Within r2SCAN+rVV10, TlNa2As5S9 (P1, no. 1) is found to have a net magnetic moment μ of 0.00 μB/atom.
Hf3RuRh2Sn3 intermetallic (P-62m, no. 189) (element: Sn) was studied in a learned potential, harmonic, on a structure that the potential relaxed and DFT didn't, where its lowest zone-center optical phonon frequency (MLIP, imaginary shown as negative) equals 87 cm-1, its highest zone-centre mode wavenumber from an ML force field neglecting LO/TO splitting equals 234 cm-1, its lowest phonon frequency at cell-doubling wavevectors from a machine-learning potential (negative if imaginary) equals -160 cm-1, its MLIP minimum phonon frequency ω_min (negative if imaginary, otherwise 0) equals -160 cm-1 and its upper limit of the phonon spectrum predicted by an ML potential equals 241 cm-1.
europium platinum boride (EuPt3B) (P4mm, no. 99) was studied in time-dependent LDA, where its energy of the dominant peak in the electron energy-loss spectrum from time-dependent DFT equals 32.4 eV.
bismuth tin telluride (BiSn2Te2) (R3m, no. 160) (compare: mixture) was studied in DFT-PBEsol, where its PBEsol equilibrium volume equals 30.66 A^3/atom and its PBEsol formation enthalpy ΔH_f at 0 K equals -0.093 eV/atom.
Within DFT-r2SCAN, 2H beta-gallium selenide is found to have a theoretical Kane energy at the minimum direct band gap of 2.98 eV and a theoretical blueshift of the optical absorption onset from the electronic band gap of 0.79 eV.
barium hafnium sulfide (BaHf2S4) (P2/m, no. 10) was studied in DFT-r2SCAN, where its imaginary part of the interband dielectric function averaged over 800–2500 nm equals 3.9, its ⟨σ_abs⟩/V over the 700–1350 nm band for a small sphere in H₂O equals 23.8 μm² per μm³ and its ⟨σ_abs⟩/V over the 400–700 nm band for a small sphere in H₂O equals 11.5 μm² per μm³.
Within r2SCAN+rVV10, Sr3GeS4 (Cm) is found to have a V/N of 26.3 A^3/atom.
Within r2SCAN, harmonic, YbZnSn (P63mc) (element: Zn) is found to have a min ω_opt(Γ) (r2SCAN, < 0 if imaginary) of 82 cm-1, a r2SCAN maximum zone-center phonon frequency without the nonanalytic correction of 178 cm-1, a r2SCAN minimum phonon frequency ω_min over cell-doubling modes (< 0 if imaginary) of 52 cm-1, a r²SCAN minimum phonon frequency (negative if imaginary, otherwise set to 0) of 0 cm-1, a max. phonon freq. (r2SCAN) of 183 cm-1 and a r²SCAN mean phonon frequency of 110 cm-1.
Within r2SCAN+rVV10, NbLiI2Cl6 (P2/m, no. 10) is found to have a V/N of 28.9 A^3/atom.
Within DFT-PBEsol, palladium bismuth antimonide (Pd2Bi2Sb) (R3m, no. 160) is found to have an ω_ln of 4.4 meV, a clean-limit London penetration depth of 51 nm, a clean-limit coherence length of 303 nm, a relative width of the superconducting gap distribution on the Fermi surface of 22 % and a λ⟨ω²⟩ of 47 meV².
potassium thallium telluride (K2TlTe6) (Imm2, no. 44) was studied in r2SCAN+rVV10, from the optical spectrum, where its free-carrier plasma energy equals 3.96 eV.
Within r2SCAN+rVV10, LiRb2SbCl6 (P-3m1, no. 164) is found to have a net magnetic moment μ of 0.00 μB/atom.